Calculated properties

compound, symmetry, theory, average distance from Cs to its 6 nearest neighbors [angstrom]
CsBiO2, C2/c, r²SCAN, 3.150
Cs1 H4 K1 Rb2, "Cmmm, No. 65", r²SCAN, 3.121